Simulation summary

| Compound | Space group | Case | Method | Remark | Result |
|---|---|---|---|---|---|
| an extra Au atom in amorphous Si2N2O | - | charge 0, mean over cells' lowest sites | r²SCAN | this method missed its lab check; a learned potential made the glass; charge or spin leaves the guest in some cells | nearest-neighbor distance of Au 2.19 Å |
| platinum (Pt) | Fm-3m | Au on Pt's site at the 1/2⟨110⟩ 60° dislocation, Burgers vector 1/2⟨110⟩, line along ⟨110⟩, glide plane (111), one defect per 8.3 Å of line | GGA-PBEsol | - | distance between Au and its closest neighboring atom at the core 2.71 Å; Löwdin atomic charge of Au at the dislocation core 0.40 e; distance r from the core center, most stable site 2.2 Å; excess Voronoi volume of the lowest-energy site, evaluated in the undecorated dislocation core 7.7 % |